| crystal | symmetry | method | result |
|---|---|---|---|
| Cd5OS4 | I-4 | hybrid DFT (HSE06) | calculated lowest direct bandgap 1.72 eV; calculated fundamental gap including spin–orbit effects 1.70 eV |
| Ca2La2MgTi3O12 | P1 | r2SCAN+rVV10 | calculated lowest direct bandgap 2.60 eV |
| Be2(BO3)F | R-3c | hybrid DFT (HSE06) | calculated lowest direct bandgap 8.16 eV |
| Ba3TiO5 | I4/mcm | hybrid DFT (HSE06) | calculated lowest direct bandgap 4.17 eV; calculated fundamental gap including spin–orbit effects 4.14 eV |